First-principles data

crystal; symmetry; case; method; remark; result; experiment
LiInB₂C₂; Imm2, orthorhombic; using the LiAgB₂C₂ cell parameters; DFT (PBEsol); -; "mean NN distance 1.871 Å; average In-site bond length (18 nearest neighbors) 2.647 Å"; -
InAlO₃; R-3, rhombohedral; -; DFT (r2SCAN); -; enthalpy of formation -2.57 eV per atom; -
BaGaAlTe₄; I222, orthorhombic; -; DFT (LDA); -; me* 0.23 m₀; -
ordered PbZr₀.₅Ti₀.₅O₃; Pmm2, orthorhombic; -; DFT (r2SCAN); -; lowest ω_opt(Γ) (< 0 if imaginary) 30.15 1/cm; -
alpha-cristobalite SiO₂; P4₁2₁2, tetragonal; +2% [110] uniaxial strain; HSE06@PBE; -; theoretical band gap 7.35 eV; unstrained SiO2 (phase not stated): band gap = 9.1 eV (298 K)
GaSe; -; 2D slab; DFT (PBE); -; theoretical smallest valence-to-conduction band gap at the same k-point 1.908 eV; -
Zr₃Ti₄N₇; Immm, orthorhombic; -; PET-OMat-S (machine-learned potential); without LO-TO splitting; highest-frequency Γ mode without LO–TO splitting 542 1/cm; -
Ni9Pt2Pd; P4/mmm; -; SevenNet-l3i5 (machine-learned potential); -; "shear modulus (VRH average) 69.73 GPa; E_VRH 187.1 GPa; elastic stiffness c11 258.9 GPa; elastic stiffness c12 168.0 GPa; elastic stiffness c13 166.1 GPa; elastic stiffness c33 255.7 GPa"; -
ordered Sc₀.₁₂₅In₀.₅Al₀.₃₇₅N; Pm, monoclinic; -; DFT (r2SCAN); -; "crystal density 5.384 g/cm^3; mean NN distance 1.987 Å; cell length a 5.836 Å; length of lattice vector b 3.362 Å; unit-cell parameter c 10.96 Å; lattice parameter β (conventional cell) 90.21 deg"; -
LaIn₂Sn; P4/mmm, tetragonal; (110) plane strained biaxially by +1%; TPSS; doubtful: the k-mesh, or the interpolation on it, may be too coarse; "density of states within about 0.2 eV of the Fermi energy 0.620 states/eV per atom; avg. Fermi velocity vF 4.898 10⁵ m/s"; -
Mg₂SnBr₆; -; 2D slab, biaxial strain ε∥ = -1.6%; HSE03; -; ionization energy 6.56 eV; -
InGa2P3; Imm2; -; revPBE; -; theoretical band gap 1.42 eV; -
Pb₂CaI₆; P3m1, trigonal; (0001) plane strained biaxially by +1.5%; HSE06@PBE; -; theoretical band gap 2.94 eV; -
3R-MoS2; R3m; +1% uniaxial strain along [0001]; GFN1-xTB (tight binding); doubtful: it relaxed to a cell whose proportions differ from the given one's by over 8%; "strain energy Es 0.386 meV atom⁻¹; tension-positive uniaxial stress 0.662 GPa"; -
CoNiTi₂O₆; R3, rhombohedral; +0.5% [0001] uniaxial strain; DFT (PBEsol); -; average volume per atom 9.9 Å3/atom; -
PbBi₂Te₄; -; 2D slab; hybrid DFT (HSE06); -; theoretical band gap 1.43 eV; -